Computed values

With hybrid DFT (HSE06), we obtain for rhombohedral InCu2N [R-3m, #166] a formation energy of 0.68 eV/atom.

With BEEF-vdW, we obtain for monoclinic Al2Sr3As3P [C2, #5] (-2.4% [100] uniaxial strain) an energy relative to the unstrained cell of 3.527 meV/atom and a uniaxial stress, positive in tension of -1.683 GPa.